| compound | space group | case | method | remark | result |
|---|---|---|---|---|---|
| Cu | Fm-3m | Co migration by the vacancy mechanism, on Cu's site, paired with a vacancy of Cu | r2SCAN | - | QTAIM charge of Co in the ground-state configuration 0.20 e; magnetic moment of Co in the lowest-energy state 1.84 μB; relaxation volume in the lowest-energy state -3.2 Å³; shortest Co-Cu distance in the lowest-energy state 2.52 Å |
| bare CoSi2(111) slab whose topmost trilayer is Si–Co–Si | - | surface Co atom (bonded to 7 Si, and to Si of the adsorbate; 0.5 Å below the adsorbate-free surface's top heavy atom) beside reacted SiH3(NEt2) (split into C4H12NSi (on Co and Si) and H (on Co and Si)), surface concentration Γ = 0.91 nm⁻² | r2SCAN on r2SCAN+rVV10 geometries | other products may be lower | Co Bader charge (ground state) -1.19 e; final-state Bader charge of Co, including the core-hole charge -0.88 e |
| adsorbate-free Co (0001) facet | - | surface Co atom (bonded to H and 9 Co; level with the adsorbate-free surface's top heavy atom; one of 2 alike) beside reacted SiH(NMe2)3 (split into C6H18N3Si (on Co) and H (on Co)), surface concentration Γ = 1.19 nm⁻² | r2SCAN on r2SCAN+rVV10 geometries | other products may be lower | Co Bader charge (ground state) 0.05 e; final-state Bader charge of Co, including the core-hole charge -0.06 e; ground-state local spin moment of Co 1.82 μB; Co local magnetic moment (spin part, with core hole) 0.46 μB |